[PET-OMat-S (machine-learned potential)] HfZrTiN3 in #156, V_N (q = 0) (next to 3 Hf and 3 Zr), 24-atom cell, from the pure elements: defect formation enthalpy ΔHf = 3.51 eV
[r2SCAN+rVV10] InGaAlSb3 in #156, Sb_i (q = 0), 24-atom cell, from the pure elements (remark: doubtful: it includes the strain energy of another functional's geometry): defect formation enthalpy ΔHf = 3.05 eV
[PBE] zinc-blende GaSb in F-43m, neutral Ga vacancy, 32-atom cell, Ga-rich (remark: doubtful): defect formation enthalpy ΔHf = 1.57 eV
[PBEsol] Hf2Ti3CN4 in #166, V_N (q = 0) (next to 6 Ti), 40-atom cell, from the pure elements: defect formation enthalpy ΔHf = 2.77 eV